Calculated properties

transition-state theory on HSE06-D3(BJ)//r²SCAN+rVV10 gives the reaction O-H* + HfCp(OMe)3 → O-Hf(C5H5)(OMe)2* + MeOH (HfCp(OMe)3 = (cyclopentadienyl)trimethoxohafnium) at a full inhibitor layer of acetic acid (bound by AcOH + OH* → C2H3O2* + H2O; 6.7 per nm²), less one molecule per cell, on amorphous HfO2 with 6.7 OH/nm² (10 Pa gas pressure, 1.19 nm² cell) (remark: not checked against measurements; a spectator ligand has slipped on or left its metal; an unconfirmed saddle; one patch of a glass that a learned potential made; other bonds change too; with estimated vibrations) an Arrhenius activation energy Ea with the adsorbed state as initial state, T = 250 °C of 0.83 eV, a decadic logarithm of the rate coefficient in s⁻¹ for reaction out of the adsorbed state at 250 °C of -0.9, a log10 of the reverse rate constant in s⁻¹ at 250 °C of 9.0 and a base-10 logarithm of the reactive sticking coefficient, 250 °C of -12.3.
transition-state theory on rev-vdW-DF2//r²SCAN+rVV10 predicts that the reaction Hf(MeCp)2Me(OMe) → C14H19HfO* + H* (by C-H scission; Hf(MeCp)2Me(OMe) = methoxo(methyl)bis(methylcyclopentadienyl)hafnium) at a full inhibitor layer of butanethiol (bound by BuSH → C4H9S* + ½ H2; 6.1 per nm²), less one molecule per cell, on bare tungsten(110) (10 Pa gas pressure, 1.48 nm² cell) (remark: not checked against measurements; an unconfirmed saddle; the reference layer relaxed to a lower form; with estimated vibrations) has an Arrhenius activation energy Ea with the adsorbed state as initial state, T = 250 °C of 2.07 eV, a decadic logarithm of the rate coefficient in s⁻¹ for reaction out of the adsorbed state at 250 °C of -9.3, a log10 of the reverse rate constant in s⁻¹ at 250 °C of 8.8 and a base-10 logarithm of the reactive sticking coefficient, 250 °C of -23.0.
transition-state theory on optB88-vdW//r²SCAN+rVV10 predicts that the reaction HfCp(NMe2)3 → C11H22HfN3* + H* (by C-H scission; HfCp(NMe2)3 = (cyclopentadienyl)tris(dimethylamido)hafnium) at a full inhibitor layer of (dimethylamino)dimethyl(octyl)silane (bound by SiMe2(nOct)(NMe2) → SiC12H28N* + ½ H2; 1.3 per nm²), less one molecule per cell, on bare copper(111) (10 Pa gas pressure, 1.48 nm² cell) (remark: not checked against measurements; with estimated vibrations) has an Arrhenius activation energy Ea with the adsorbed state as initial state, T = 250 °C of 0.57 eV, a decadic logarithm of the rate coefficient in s⁻¹ for reaction out of the adsorbed state at 250 °C of 7.3, a log10 of the reverse rate constant in s⁻¹ at 250 °C of 10.3 and a base-10 logarithm of the reactive sticking coefficient, 250 °C of 0.0.
transition-state theory on optB88-vdW//r²SCAN+rVV10 predicts that the reaction [C6H5N]H* + NiCp2 → [C6H5N]Ni(C5H5)* + CpH (NiCp2 = bis(cyclopentadienyl)nickel) at a full inhibitor layer of aniline (bound by aniline → C6H6N* + ½ H2; 4.5 per nm²), less one molecule per cell, on bare TiN(100) (1.78 nm² cell, gas at 10 Pa) (remark: not checked against measurements; a spectator ligand has slipped on or left its metal; with estimated vibrations) has an Arrhenius activation energy Ea with the adsorbed state as initial state, T = 250 °C of 2.84 eV, a decadic logarithm of the rate coefficient in s⁻¹ for reaction out of the adsorbed state at 250 °C of -14.4, a log10 of the reverse rate constant in s⁻¹ at 250 °C of 7.8 and a base-10 logarithm of the reactive sticking coefficient, 250 °C of -24.0.
transition-state theory on HSE06-D3(BJ)//r²SCAN+rVV10 predicts that the reaction O-H* + Mn(iPr-amd)2 → O-Mn(iPr-amd)* + HiPr-amd (Mn(iPr-amd)2 = bis(N,N'-diisopropylacetamidinato)manganese) at a full inhibitor layer of (dimethylamino)trimethylsilane (bound by SiMe3(NMe2) + H* → SiC3H9* + C2H7N; 2.8 per nm²), less one molecule per cell, on amorphous SiO2 with 4.1 OH/nm² (10 Pa gas pressure, 1.45 nm² cell) (remark: not checked against measurements; crowded by its periodic images; one patch of a glass that a learned potential made; the slab has a lower form; with estimated vibrations) has an Arrhenius activation energy Ea with the adsorbed state as initial state, T = 250 °C of 0.63 eV and a decadic logarithm of the rate coefficient in s⁻¹ for reaction out of the adsorbed state at 250 °C of 4.2.